First-principles data

[r2SCAN+D3(BJ)-ATM] Ba2LuWO6 (C2/m, no. 12): ΔE_f = -3.18 eV/atom
[optB88-vdW] Zn2LaInSi (I4mm, no. 107): ΔE_f = -0.36 eV/atom
[DFT (LDA)] Ir2RhP3I5Cl (Cm, no. 8): ΔE_f = -0.61 eV/atom
[DFT-PBEsol] Ni8Al3B (P422, no. 89): ΔE_f = -0.21 eV/atom
[DFT-PBEsol] MgCdZn4S6 (P3m1, no. 156): ΔE_f = -0.88 eV/atom
[TM] ScInGaN3 (P3m1, no. 156): ΔE_f = -0.66 eV/atom
[DFT (LDA)] Zn2PbO4 (Fd-3m, no. 227) (remark: doubtful: it includes the strain energy of another functional's geometry): ΔE_f = -1.43 eV/atom
[r2SCAN+SOC] Ta3Ru (P4/mmm, no. 123): ΔE_f = -0.32 eV/atom